Simulation summary

Compound; Symmetry; Method; Lightness (L*); Redness (a*); Color parameter b*; CIE 1976 a,b chroma
CaNiSb; No. 62; DFT (r2SCAN); 70; -8; 3; 8
ScPd8Sb2; No. 12; DFT (r2SCAN); 78; 1; 1; 1